Calculated properties

Compound & Space group & Case & Theory & Result & measured \\
\hline
Ni3EuSm4C & P2_1/m & - & r2SCAN & formation energy from the elements -0.22 eV per atom & - \\
FeVO4 & Cc & - & r²SCAN+U & crystallographic density Dx 4.52 g/cm^3; decomposition energy ΔEd (compound minus competing phases) 57 meV/atom & FeVO4 (phase not stated): density 3.65 g/cm³ (crystalline phase) \\
CoRhZrTe6 & Cm & - & r²SCAN+rVV10 & formation energy from the elements -0.45 eV per atom & - \\
CaIr5Si3 & Pnma & - & r2SCAN & formation energy from the elements -0.78 eV per atom & - \\
FeYGeH & P4/nmm & double counting: fixed, bands: pbesol, kelvin: 600 & PBEsol+DMFT at 600 K with a fixed double counting, paramagnetic & paramagnetic DMFT band gap 0.0 eV; m*/m_band (DMFT) 2.15; Sommerfeld coefficient γ per formula unit from DMFT 15.9 mJ/(mol K²); largest PM-state long-lived site magnetic moment along one axis calculated with DMFT 0.97 μB; largest DMFT instantaneous local moment m_inst along the spin quantisation axis 1.96 μB & - \\
BiSb & C2/m & - & r²SCAN with spin-orbit coupling & E_inv (r2SCAN, negative for inverted bands) -0.56 eV & - \\
K2Ni2P3O12 & P2_12_12_1 & - & r2SCAN & mean atomic volume 11.6 Å3/atom & - \\
MgCdZnO3 & Pm & - & r2SCAN & crystallographic density Dx 6.08 g/cm^3; decomposition energy ΔEd (compound minus competing phases) 127 meV/atom; cohesive energy Ec 3.96 eV per atom & - \\
TiLaAs2 & Fd-3m & - & r²SCAN+rVV10 & mean atomic volume 22.4 Å3/atom & - \\
NiCuYS4 & P2/m & - & r²SCAN+rVV10 & mean atomic volume 18.6 Å3/atom & - \\
BeB2C2 & Cc & - & r2SCAN & magnetization M 0.00 μB per atom & - \\
MgPo & Fm-3m & - & r²SCAN+rVV10 & calculated min. direct gap 1.36 eV & - \\